[r2SCAN+rVV10] K₂SnGeCl₆ [No. 146]: electron density of states mass = 2.3 m_e, effective density of conduction states at 300 K = 8.9e+19 per cm³, distance to the next conduction band = 0.00 eV, hole mass = 0.41 m_e, hole density of states mass = 0.40 m_e, effective density of valence states at 300 K = 6.2e+18 per cm³